Computed values

Calculations on YNi4ZnGa2 (R-3m) with DFT (r2SCAN) yield a field gradient Vzz (Y) of -3.72 ×10²¹ V/m², a field gradient's asymmetry (Y) of 0.00, a field gradient Vzz (Zn) of -0.32 ×10²¹ V/m², a field gradient's asymmetry (Zn) of 0.00, a quadrupole coupling size (Zn) of 0.951 MHz and a highest NQR line (Zn) of 0.285 MHz.
With DFT (r2SCAN), we obtain for V4CoGaC2 (P-6m2) a field gradient Vzz (Co) of -4.37 ×10²¹ V/m², a field gradient's asymmetry (Co) of 0.62, a quadrupole coupling size (Co) of 44.4 MHz, a highest NQR line (Co) of 9.13 MHz, a field gradient Vzz (Ga) of -12.4 ×10²¹ V/m² and a field gradient's asymmetry (Ga) of 0.01.